Computed values

r²SCAN+D3(BJ)-ATM gives NaBaTeF (P4/nmm) a static dielectric constant of 10.0.

PET-OMAD-S (machine-learned potential) gives Si1 Ti5 (Cmmm) a volume of 15.6 Å^3/atom.

PET-OMat-S (machine-learned potential) gives YTlSnI6 (P312) a bulk modulus of 11 GPa.

r2SCAN predicts that Ca4 Mg1 O5 (I4/m) has a volume of 12.9 Å^3/atom.

r2SCAN gives Sb1 Sc2 Se1 (P4/mmm) a ρ of 5.208 g/cm3, a mean nearest-neighbor separation of 2.851 angstrom, a unit-cell parameter a of 4.031 angstrom, a cell length c of 5.702 angstrom and an average distance from the Sb site to its 6 nearest neighbors of 2.851 angstrom.

HSEsol predicts that Cd1 In1 Rh2 (Fm-3m) has a volume of 15.7 Å^3/atom.

PBEsol+DMFT predicts that PtNiSi4 (R-3m) has a maximum dynamically screened moment of a d shell in the paramagnetic state of 0.024 μB, a max. instantaneous d moment of 0.988 μB and a quasiparticle mass enhancement factor m*/m_b of 1.045.

vdW-DF-cx predicts that Rb2La2SSe3 (P3m1) has a computed direct gap E_g,dir of 2.490 eV.